At the SevenNet-0 (machine-learned potential) level, Mg2LuWO6 (No. 146) (remark: without LO-TO splitting) shows a maximum zone-center phonon frequency (no LO-TO splitting) of 709 cm⁻¹. According to MACE-MPA-0 (machine-learned potential), TaRu4Au (No. 216) (remark: without LO-TO splitting) has a maximum zone-center phonon frequency (no LO-TO splitting) of 234 cm⁻¹.